ScAl$_{3}$ (Pm-3m, cubic), L12 structure, uniaxial-strain loading normal to (100) (transverse strains zero); r²SCAN (remark: past the first instability in r2SCAN); volumetric strain at a tensile strain of 15%: 15.0 %; volumetric strain at a tensile strain of 18%: 18.0 %; volumetric strain at a tensile strain of 21%: 21.0 %; volumetric strain at a tensile strain of 24%: 24.0 %; volumetric strain at a tensile strain of 27%: 27.0 %; volumetric strain at a tensile strain of 30%: 30.0 %
Ru (Fm-3m, cubic), stretched along [221], otherwise unconstrained; r²SCAN (remark: past the first instability in r2SCAN); volumetric strain at a tensile strain of 5%: 2.9 %; volumetric strain at a tensile strain of 7.5%: 4.4 %; volumetric strain at a tensile strain of 10%: 5.9 %; volumetric strain at a tensile strain of 12.5%: 7.2 %; volumetric strain at a tensile strain of 15%: 8.2 %; volumetric strain at a tensile strain of 16.2%: 8.6 %
TiBaO$_{3}$ (P4mm, tetragonal), tetragonal perovskite cell, (011) plane sheared in [100], only that shear stress nonzero; r²SCAN (remark: in r2SCAN the structure is unstable, or nearly so, even before it's strained); volume strain ε$_{V}$ under 1.4% applied shear strain: 0.4 %; volume strain ε$_{V}$ under 1.92% applied shear strain: 0.5 %; volume strain ε$_{V}$ under 2.4% applied shear strain: 0.5 %; volume strain ε$_{V}$ under 3.5% applied shear strain: 0.7 %; volume strain ε$_{V}$ under 7% applied shear strain: 1.4 %; volume strain ε$_{V}$ under 10.5% applied shear strain: 2.5 %